DFT results

HSE06 gives a Ni_Rh center in BaRh2P2 [No. 139] (1 out of 10) an energy of substitution of 1.03 eV.
HSE06 gives a neutral Va_Sb center in PtPd3Sb [No. 12] (supercell size: 30 atoms) an electronic density of states near the Fermi level (within about 0.4 eV) of 0.475 states/eV per atom.